| Compound | Symmetry | System | Theory | Remark | Result | experimental value |
|---|---|---|---|---|---|---|
| Cd₅Pb₃Se₄Sn₂Te₆ | #5 | - | SG4 | doubtful: it includes the strain energy of another functional's geometry | mixing enthalpy with respect to Imm2 Pb₄SnSe₂Te₃ and Imm2 Cd₄SnSe₂Te₃ 27.00 meV per atom | - |
| chromium nitride | #194 | - | PBEsol | - | E_form -0.76 eV per atom | CrN (Fm-3m): formation enthalpy -29.8 kcal/mol (298 K) |
| MoSb₂Y₆ | #189 | (10-10) surface plane, thickness t = 14.0 Å | r2SCAN | - | mean nearest-neighbour distance 3.068 Å; geometric slab thickness excluding atomic radii 12.21 Å; minimum atomic pair distance r_min 2.908 Å | - |
| HBiSe2O6 | Cmc21 | sheet, 3 layers | PBEsol+D3(BJ) | doubtful | IP 5.11 eV | - |
| GaIn₈Pt₃ | #221 | substitutional Al impurity at the Pt site, 1 out of 6 | MACE-MPA-0 (machine-learned potential) | - | ΔE_sub 1.83 eV | - |
| MgNi2IrO6 | R3 | neutral Ar interstitial, 40-atom cell, from the pure elements | r²SCAN+rVV10 | doubtful: it includes the strain energy of another functional's geometry | defect formation energy 7.54 eV | - |
| Ag2CuAl2 | Imm2 | (010) surface, 3.8 Å film | LDA | doubtful: it includes the strain energy of another functional's geometry | surface energy γ 1.42 J/m^2 | - |
| silver(II,III) oxide | #14 | (0 1 0) surface plane, thickness t = 13.8 Å | LDA | - | electron work function 6.48 eV | - |
| MoSi₂Zr₃ | #26 | neutral Zr vacancy defect (site 3 of 3), 24-atom cell, μi = μi(pure element) | r²SCAN+SOC | doubtful: it includes the strain energy of another functional's geometry | defect formation energy 3.44 eV | - |
| AlCdGaTi | #25 | - | r²SCAN+SOC | - | density of states within about 0.4 eV of the Fermi energy 0.345 states/eV per atom | - |
| HfPd3Ga2 | P-3m1 | neutral Ga vacancy (next to 6 Hf and 8 Pd), 36-atom cell | r²SCAN+SOC | - | density of states within about 0.4 eV of the Fermi energy 0.418 states/eV per atom | - |
| ordered Cs₀.₅K₀.₅NaTe | #99 | neutral Cs vacancy defect, periodic cell with 24 atoms | r2SCAN | doubtful | total magnetization of the cell 0.491 μ_B; maximum local spin moment 0.045 μ_B | - |